Computed values

Si-terminated fluorite CoSi2(111) with a flat, clean surface (cut with its top layer 0.77 Å above the next (Co) layer, primitive surface cell) was studied in PBEsol + Boltzmann transport (remark: the same calculation in r2SCAN missed its lab check on pure metals), where its diffuseness 1 - p of electron scattering (share of drift momentum lost, 0 if specular) equals 0.333, its added resistivity times thickness per surface of a thick film equals 6.18 μΩ cm nm, its diffuseness 1 - p of electron scattering (share of drift momentum lost, 0 if specular) (before relaxation) equals 0.337 and its added resistivity times thickness per surface of a thick film (if it were fully diffuse) equals 18.58 μΩ cm nm.
hexagonal close-packed Ru(0001) with one O adsorbate per cell (101 Å² surface cell) was studied in r2SCAN + Boltzmann transport (remark: this method missed its lab check), where its diffuseness 1 - p of electron scattering (share of drift momentum lost, 0 if specular) equals 0.430, its added resistivity times thickness per surface of a thick film equals 3.07 μΩ cm nm, its diffuse-scattering cross-section per defect equals 40.0 Å² and its rise in resistivity times thickness over the clean surface's, scaled to one defect per nm² equals 2.86 μΩ cm nm.
bcc Mo(211) surface with one Cl adatom per surface cell (146 Å² surface cell) was studied in r2SCAN + Boltzmann transport (remark: this method missed its lab check), where its diffuseness 1 - p of electron scattering (share of drift momentum lost, 0 if specular) equals 0.467, its added resistivity times thickness per surface of a thick film (averaged over current directions) equals 5.35 μΩ cm nm, its added resistivity times thickness per surface of a thick film (current along [1-1-1]) equals 4.54 μΩ cm nm, its added resistivity times thickness per surface of a thick film (current along [01-1]) equals 6.17 μΩ cm nm, its diffuse-scattering cross-section per defect equals 12.2 Å² and its rise in resistivity times thickness over the clean surface's, scaled to one defect per nm² equals 1.40 μΩ cm nm.
fcc Rh(100) with 14.7 nm⁻² of O, randomly deposited and then annealed (mean of 2 samples, 116 Å² surface cell) was studied in r2SCAN + Boltzmann transport (remark: this method missed its lab check), where its diffuseness 1 - p of electron scattering (share of drift momentum lost, 0 if specular) equals 0.612 and its added resistivity times thickness per surface of a thick film equals 4.07 μΩ cm nm.